DFT results

Calculations on an O dangling bond (backed by one Ge) with added H near the interface of GeO2 on Ge(111) (depth in a-GeO₂ = 5.3 Å, relative to interface 2) with r²SCAN (remark: one site in one model; a lower structure may be missing; not checked against measurements) yield a H dissociation energy to an interstitial site 4.7 Å into a-GeO₂, E_F at the Ge VBM (positive if bound) of 2.05 eV, a H binding energy, E_F at the center of the Ge band gap, reference interstitial H 4.7 Å into amorphous GeO₂, positive when bound of 2.05 eV and a H passivation (binding) energy vs. interstitial H at 4.7 Å depth in amorphous GeO₂, E_C − E_F = 0 in Ge, positive if bound of 2.05 eV.